Calculated properties

Within PBEsol on HSE06 geometries, C on O's site with added H (charge +4; spin moment 1 μB; 1.0 Å into the amorphous InGa3Zn2O8 from the interface; nearest its centre are O at 1.2 Å, O at 1.9 Å and C at 2.0 Å) in a stack of HfO₂ on InGa₃Zn₂O₈ (both amorphous) (remark: atoms' shifts narrowly missed their lab check; one small model of the interface; includes a wider rearrangement of the stack; atoms move off their sites; a lower structure may be missing) is found to have an initial-state shift in the 2p binding energy of one gallium atom caused by the defect centered 4.1 Å away of 0.51 eV, an initial-state shift in the 1s binding energy of one oxygen atom caused by the defect centered 4.4 Å away of 0.05 eV, an initial-state shift in the 1s binding energy of one oxygen atom caused by the defect centered 4.7 Å away of 0.89 eV, an initial-state shift in the 2p binding energy of one zinc atom caused by the defect centered 4.7 Å away of 0.64 eV and an initial-state shift in the 1s binding energy of one oxygen atom caused by the defect centered 4.8 Å away of 0.17 eV.

An O vacancy with added 2 H (charge +2; 0.9 Å into the amorphous InGa3Zn2O8 from the interface; nearest its centre are O at 1.7 Å, H at 1.8 Å and O at 1.8 Å) in a stack of amorphous Al2O3 on amorphous InGa3Zn2O8 was studied in PBEsol on HSE06 geometries (remark: atoms' shifts narrowly missed their lab check; one small model of the interface; includes a wider rearrangement of the stack), where its initial-state shift in the 2p binding energy of one gallium atom caused by the defect centered 2.9 Å away equals 0.39 eV, its initial-state shift in the 1s binding energy of one oxygen atom caused by the defect centered 3.1 Å away equals -0.04 eV, its initial-state shift in the 1s binding energy of one oxygen atom caused by the defect centered 3.3 Å away equals 0.67 eV, its initial-state shift in the 2p binding energy of one gallium atom caused by the defect centered 3.4 Å away equals -0.23 eV, its initial-state shift in the 1s binding energy of one oxygen atom caused by the defect centered 3.4 Å away equals 0.21 eV and its initial-state shift in the 1s binding energy of one oxygen atom caused by the defect centered 3.6 Å away equals 0.16 eV.